First-principles data

| compound | space group | system | theory | remark | result |
|---|---|---|---|---|---|
| m-HfO2 | - | carbon interstitial defect (C_{i}), net spin 1 μB at charge +3 and 0 μB at charge +2, in a metastable form at charge +2 | DD-r²SCAN | one charge is never the lowest (negative U); such values missed their lab check | vertical emission energy if radiative (electron capture at charge +3) 1.74 eV; vertical photoionization energy (electron release from charge +2) 5.66 eV |
| monoclinic ZrO2 | P2_1/c, monoclinic | rhenium replacing zirconium (Re_{Zr}), net spin 1 μB at charge -4 and 0 μB at charge -5 | DFT-HSE06 | one charge is never the lowest (negative U); the host also self-traps holes; such energies were too low in their lab check | vertical emission energy if radiative (hole capture at charge -5) 4.06 eV |
| beta-Si3N4 | P63/m | interstitial N, net spin 1 μB at charge +2 and 0 μB at charge +1 | DFT-HSE06 | such energies were too low in their lab check | vertical emission energy if radiative (electron capture at charge +2) 4.28 eV; vertical photoionization energy (hole release from charge +2) 1.49 eV |
| diamond cubic Si | Fd-3m | interstitial Y, net spin 0 μB at charge +3 and 1 μB at charge +2 | DD-r²SCAN | such values missed their lab check | vertical emission energy if radiative (electron capture at charge +3) 0.87 eV; vertical photoionization energy (electron release from charge +2) 1.01 eV; vertical emission energy if radiative (hole capture at charge +2) 0.14 eV; vertical photoionization energy (hole release from charge +3) 0.27 eV |